Calculated properties

barium iron oxide (BaFeO3) (space group Pm-3m), rubidium substitutional on barium, site fraction 1/7; DFT (PBEsol); density of states within about 0.4 eV of the Fermi level: 0.264 states/eV per atom; spin polarisation near the Fermi level: -15.40 %; net spin moment of the cell: 24.55 μB; largest spin moment on one atom: 2.793 μB
copper germanide (Cu5Ge) (space group C2/m), (100) facet, thickness t = 3.8 Å; r2SCAN meta-GGA; density of states within about 0.2 eV of the Fermi level: 0.353 states/eV per atom
In4Sn3O12 (space group P1); r2SCAN+rVV10; median energy of the optical transitions: 8.782 eV
Ca2Zn4AlGe3 (space group P-4m2), Ag substituting for Zn (site 3 of 3), 1 in 16; HISS; density of states within about 0.4 eV of the Fermi level: 0.145 states/eV per atom
intermetallic Fe2CuAl3, (110)-cut slab, ca. 8 Å thick, outermost copper exchanged for gold; HSE12s (remark: doubtful: the run may have ended in a false, metastable or unconverged electronic or spin state); work function: 4.6 eV
GaIn5P3Sb3 (space group Pmm2); TM; formation energy: -0.1 eV per atom
barium palladium germanide (BaPdGe2) (space group R-3m), neutral germanium monovacancy, 52-atom cell, chemical potentials of the pure elements; AM05 (remark: doubtful: it includes the strain energy of another functional's geometry); formation energy: 1.6 eV
ordered HfS1.5Se0.5 (space group P3m1), arsenic substitutional on sulfur (site 1 of 6), with 4.17% arsenic; r2SCAN+D3(BJ); lattice constant a: 3.665 Å; lattice constant c: 23.76 Å; mean distance from the doped site to its 3 nearest neighbours: 2.667 Å; change in volume per atom: -0.104 %
Y2VAsO8 (space group I-4m2); HSE06 hybrid DFT; lattice constant a: 7.097 Å; lattice constant c: 6.284 Å; density: 4.530 g/cm³; mean distance to the nearest neighbour: 1.796 Å
scandium chromium telluride (Sc6CrTe2) (space group P-62m), selenium substitutional on tellurium, site fraction 1/6; DFT (PBEsol); density of states within about 0.4 eV of the Fermi level: 0.809 states/eV per atom
Ga6Al2P7Sb (space group P1), neutral Ga-on-P antisite (site 7 of 7), 32-atom cell, from the pure elements; DFT (PBEsol); formation energy: 2.3 eV
Hf4SSe6Te (space group P3m1), neutral hafnium monovacancy (site 2 of 4), 36-atom supercell; MS-PBEl; density of states within about 0.4 eV of the Fermi level: 0.237 states/eV per atom
Sc5CN4 (space group I4/m); DFT (PBEsol); density of states within about 0.2 eV of the Fermi level: 0.306 states/eV per atom
Mo3Al8 (space group C2/m), (100) surface, 4.5 Å film; DFT-LDA; work function: 4.2 eV
Cd4HgS4Se (space group Cm), (010) surface, 6.2 Å film; HISS; electron affinity: 3.8 eV
tetragonal Heusler FeRh2Sn, (100) facet, thickness t = 4.1 Å; r2SCAN meta-GGA; density of states within about 0.2 eV of the Fermi level: 0.914 states/eV per atom; spin polarisation near the Fermi level: -52.32 %; largest spin moment on one atom: 3.490 μB
iridium nickel selenide (IrNi3Se8) (space group P-3m1), 2D sheet, 2 monolayers; PBEsol+DMFT; largest lasting moment of a d shell in the paramagnet: 0.057 μB; largest instantaneous moment of a d shell: 1.082 μB; mass enhancement of the quasiparticles: 1.049
Ag8In (space group I4/mmm), (001) surface, 4.1 Å film; DFT (PBEsol) (remark: doubtful: the k-mesh, or the interpolation on it, may be too coarse); work function: 4.4 eV
intermetallic CrPd5Au6 (space group Immm); r2SCAN meta-GGA (remark: not the ground state); density of states within about 0.4 eV of the Fermi level: 0.624 states/eV per atom; spin polarisation near the Fermi level: 27.66 %; largest spin moment on one atom: 3.805 μB
CaMn2NAs (space group Cmcm), neutral manganese on the arsenic site, 30-atom supercell; DFT-LDA (remark: doubtful: the moment doesn't fit the electron count, so bands are partly filled on this k-mesh); theoretical gap between filled and empty levels: 0.000 eV
gold oxide (Au3O4) (space group P21/c), (001) facet, thickness t = 8.1 Å; HSEsol; work function: 7.1 eV
ordered Mg0.5Zn0.5Ga3 (space group P4/mmm), tin substitutional on gallium (next to 8 Ga, 2 Mg and 2 Zn), site fraction 1/24; r2SCAN meta-GGA (remark: doubtful); substitution energy: 0.3 eV
Sn3Ge5 (space group Pmm2), neutral Ge vacancy (site 1 of 3), 32-atom cell, Sn-rich; HSE06 hybrid DFT (remark: doubtful: it includes the strain energy of another functional's geometry); formation energy: 2.5 eV
cobalt platinum germanide (CoPtGe4) (space group R-3m), (11-20) facet, thickness t = 8.1 Å; BEEF-vdW; density of states within about 0.2 eV of the Fermi level: 0.555 states/eV per atom